Simulation summary

## Ra2Pt2H (space group P-6m2), (10-10)-oriented surface
r²SCAN results
surface energy: 0.5 J/m²

## La2Co (space group I4/mcm), (1 0 0)-oriented surface
r²SCAN results
surface energy: 0.6 J/m²